Calculated properties

Formula & Symmetry & Method & Remark & Result \\
\hline
GeSi$_{3}$C$_{3}$Sn & No. 6 & r2SCAN meta-GGA & - & frequency of the lowest Γ-point optical mode (negative values denote imaginary frequencies) 89.36 cm-1 \\
Cu2InGaO4 & P-6m2 & PET-MAD-S 1.6 (machine-learned potential) & - & atomic volume 12.3 Å3/atom \\
AgLiB$_{2}$O$_{4}$ & No. 82 & MACE-MPA-0 (machine-learned potential) & - & bulk elastic modulus 179 GPa \\
InAgSr & No. 44 & SCAN & doubtful: it includes the strain energy of another functional's geometry & formation enthalpy -0.51 eV per atom \\